Ag₂HfTeO₆ (R3), point defect As(Te); r2SCAN, against HSE06's band edges; defect's acceptor level, above the valence-band top 0.96 eV; defect's deepest level, from the nearer band edge 0.96 eV
MoIn3Al8Sb12 (P1); r2SCAN+rVV10; shear modulus 23 GPa; Young's modulus 59 GPa
Ti₃Se₃S (P6₃/m); r2SCAN+rVV10; formation energy -1.5 eV per atom
HfMnNi₆ (Fm3̄m); r2SCAN; volume 12 Å³ per atom
Bi₁₇In₆AlO₃₆ (P1); r2SCANh; net magnetic moment 0.0 μB per atom
CaLaGe₃ (Cmcm); r2SCAN; volume 24 Å³ per atom
Tl₂Cu₂ZrTe₄ (C222); HSE06; calculated least direct gap 1.59 eV; calculated band gap with spin-orbit coupling 0.82 eV
Ga₃SbTe₃(201) surface (Cm); r2SCAN+rVV10; surface energy 0.5 J/m²
CoSbS(100) surface (P2₁3), without spin polarization; r2SCAN+rVV10; surface energy 1.2 J/m²
K₂₄Ag₇LaF₄₈ (P1̄); HSE06; calculated band gap 2.8 eV
In₄Sb₂S₉ (P2₁/m); HSE06+D3; calculated least direct gap 2.25 eV; calculated band gap with spin-orbit coupling 2.17 eV; density 4.89 g/cm³; energy above competing phases 4 meV/atom
Sr2Ga2O5 (Pbca); r2SCAN; volume 14 Å³ per atom